First-principles data

## cubic In (space group Pm-3m)
MS2 results
remark: doubtful
average band velocity magnitude at E<sub>F</sub>: 13.71 10⁵ m/s

## Zr3Al (space group Pm-3m)
revPBE results
remark: doubtful
average band velocity magnitude at E<sub>F</sub>: 3.177 10⁵ m/s

## HfN (space group P-6m2)
vdW-DF-cx results
remark: doubtful
average band velocity magnitude at E<sub>F</sub>: 3.253 10⁵ m/s

## trigonal AgCuSn<sub>2</sub> (space group P3m1)
DFT (LDA) results
remark: doubtful
average band velocity magnitude at E<sub>F</sub>: 9.112 10⁵ m/s

## tetragonal InBSb<sub>2</sub> (space group P-4m2), uniaxially strained by +3% along [001], zero transverse strain
DFT-PBEsol results
average band velocity magnitude at E<sub>F</sub>: 4.724 10⁵ m/s
strain energy per atom: 7.019 meV atom⁻¹
uniaxial normal stress (compression negative): 2.938 GPa

## cubic TiNbRu<sub>2</sub> (space group Fm-3m)
DFT-PBEsol results
average band velocity magnitude at E<sub>F</sub>: 3.422 10⁵ m/s

## tetragonal BiSe<sub>3</sub> (space group P4/mmm), in the AuSe<sub>3</sub> lattice
PBE+D4 results
remark: doubtful
average band velocity magnitude at E<sub>F</sub>: 11.66 10⁵ m/s

## orthorhombic Ta<sub>2</sub>ZnSn (space group Pmmm)
RPBE results
remark: doubtful
average band velocity magnitude at E<sub>F</sub>: 4.620 10⁵ m/s

## trigonal TiMoN<sub>2</sub> (space group P-3m1), under biaxial strain of +1.5% in the (0001) plane, other dimensions fixed
DFT-PBEsol results
average band velocity magnitude at E<sub>F</sub>: 3.326 10⁵ m/s
strain energy per atom: 9.486 meV atom⁻¹
mean in-plane normal stress in the tension-positive convention: 10.60 GPa

## hexagonal HfZrN<sub>2</sub> (space group P-6m2), -0.8% isotropic strain within the (0001) plane
TPSS results
remark: doubtful
average band velocity magnitude at E<sub>F</sub>: 4.980 10⁵ m/s

## trigonal TaNbP<sub>2</sub> (space group P3m1)
DFT-PBE results
average band velocity magnitude at E<sub>F</sub>: 2.189 10⁵ m/s

## L12 Pd3Au (space group Pm-3m), -1% biaxial strain in the (110) plane
DFT-r2SCAN results
remark: doubtful
average band velocity magnitude at E<sub>F</sub>: 2.693 10⁵ m/s